SCAN0 run on strontium titanate (space group R3c) finished: calculated electronic band gap = 4.6 eV [measured: SrTiO3 (Pm-3m): band gap 3.2 eV (bulk)]